DFT results

Task: estimate the scalar-relativistic ωB97M-V result for the P + Hg system (two neutral atoms in free space) (lowest state identified, atoms colliding head-on, vs. initial relative kinetic energy) (remark: not checked against measurements).
Answer: distance of closest approach (at 1 eV) 2.081 Å, distance of closest approach (at 3 eV) 1.851 Å, distance of closest approach (at 10 eV) 1.599 Å, distance of closest approach (at 30 eV) 1.347 Å, distance of closest approach (at 100 eV) 1.070 Å and distance of closest approach (at 300 eV) 0.836 Å